Calculated properties

* (110)-oriented cubic InNiBi surface [F-43m, No. 216], film 6.7 angstroms in thickness: DFT (LDA) density of states within about 0.2 eV of the Fermi level 0.648 states/eV per atom
* (001)-oriented tetragonal CaRu4Sn6 surface [I-42m, No. 121], film 4.9 angstroms in thickness: rMS-RPBEl (remark: doubtful) density of states within about 0.2 eV of the Fermi level 1.064 states/eV per atom